HSE06 + spin-orbit coupling run on HP-Bi₂O₃, electron carriers finished: thermoelectric power at 300 K and a carrier density of 1e+18 cm⁻³ = -363 μV K⁻¹, thermoelectric power at 300 K and a carrier density of 1e+19 cm⁻³ = -176 μV K⁻¹, thermoelectric power at 300 K and a carrier density of 1e+20 cm⁻³ = -50 μV K⁻¹
r2SCAN + spin-orbit coupling run on K2AgAs (Cmcm), electrons finished: thermoelectric power at 300 K and a carrier density of 1e+18 cm⁻³ = -417 μV K⁻¹, thermoelectric power at 300 K and a carrier density of 1e+19 cm⁻³ = -224 μV K⁻¹, thermoelectric power at 300 K and a carrier density of 1e+20 cm⁻³ = -76 μV K⁻¹, thermoelectric power at 300 K and a carrier density of 1e+21 cm⁻³ = -34 μV K⁻¹
HSE06 + spin-orbit coupling run on AgP₂ (P2₁/c), holes in the valence band finished: thermoelectric power at 300 K and a carrier density of 1e+18 cm⁻³ = 400 μV K⁻¹, thermoelectric power at 300 K and a carrier density of 1e+19 cm⁻³ = 209 μV K⁻¹, thermoelectric power at 300 K and a carrier density of 1e+20 cm⁻³ = 81 μV K⁻¹, thermoelectric power at 300 K and a carrier density of 1e+21 cm⁻³ = 40 μV K⁻¹
HSE06 + spin-orbit coupling run on Sr₂La₂MgTi₃O₁₂ (P1), electron carriers finished: thermoelectric power at 300 K and a carrier density of 1e+18 cm⁻³ = -559 μV K⁻¹, thermoelectric power at 300 K and a carrier density of 1e+19 cm⁻³ = -360 μV K⁻¹, thermoelectric power at 300 K and a carrier density of 1e+20 cm⁻³ = -164 μV K⁻¹, thermoelectric power at 300 K and a carrier density of 1e+21 cm⁻³ = -25 μV K⁻¹
HSE06 + spin-orbit coupling run on Ca₂MoO₅ (C2), holes in the valence band finished: thermoelectric power at 300 K and a carrier density of 1e+18 cm⁻³ = 682 μV K⁻¹, thermoelectric power at 300 K and a carrier density of 1e+19 cm⁻³ = 484 μV K⁻¹, thermoelectric power at 300 K and a carrier density of 1e+20 cm⁻³ = 289 μV K⁻¹, thermoelectric power at 300 K and a carrier density of 1e+21 cm⁻³ = 120 μV K⁻¹
HSE06 + spin-orbit coupling run on Ca2Nb2O7 (P21), holes (remark: The holes are so heavy that they may hop rather than move in bands, which the calculation assumes) finished: thermoelectric power at 300 K and a carrier density of 1e+18 cm⁻³ = 719 μV K⁻¹, thermoelectric power at 300 K and a carrier density of 1e+19 cm⁻³ = 521 μV K⁻¹, thermoelectric power at 300 K and a carrier density of 1e+20 cm⁻³ = 323 μV K⁻¹, thermoelectric power at 300 K and a carrier density of 1e+21 cm⁻³ = 132 μV K⁻¹
r2SCAN + spin-orbit coupling run on Mg₂AsPO₇ (Cm), holes in the valence band finished: thermoelectric power at 300 K and a carrier density of 1e+18 cm⁻³ = 674 μV K⁻¹, thermoelectric power at 300 K and a carrier density of 1e+19 cm⁻³ = 476 μV K⁻¹, thermoelectric power at 300 K and a carrier density of 1e+20 cm⁻³ = 281 μV K⁻¹, thermoelectric power at 300 K and a carrier density of 1e+21 cm⁻³ = 109 μV K⁻¹
HSE06 + spin-orbit coupling run on CeTi2O6 (C2/c), electrons (remark: The electrons are so heavy that they may hop rather than move in bands, which the calculation assumes) finished: thermoelectric power at 300 K and a carrier density of 1e+18 cm⁻³ = -900 μV K⁻¹, thermoelectric power at 300 K and a carrier density of 1e+19 cm⁻³ = -701 μV K⁻¹, thermoelectric power at 300 K and a carrier density of 1e+20 cm⁻³ = -503 μV K⁻¹, thermoelectric power at 300 K and a carrier density of 1e+21 cm⁻³ = -305 μV K⁻¹